Q: What does DFT (PBEsol) give for the (10-10) surface of PtTe2 in P-3m1 (7.0 Å film)?
A: The average nearest-neighbor distance is 2.631 Å, the distance between the top and bottom atomic planes of the slab is 5.397 Å and the shortest nearest-neighbor distance is 2.628 Å.

Task: estimate the MACE-MPA-0 (machine-learned potential) result for a neutral S-on-Te antisite (site 2 of 4) in Mg2Hg3STe4 in Cm (30-atom cell, from the pure elements).
Answer: formation energy E_f -0.1 eV

Task: estimate the rSCAN result for In2Ga3P5(11-20) surface in No. 160 (4.0 Å thin film) (remark: doubtful: it includes the strain energy of another functional's geometry).
Answer: surface energy γ 0.6 J m⁻²

Task: estimate the r2SCAN+D3(BJ) result for a 2D form of BiSbSeTe2 in No. 10 (1-layer).
Answer: ionisation energy 5.3 eV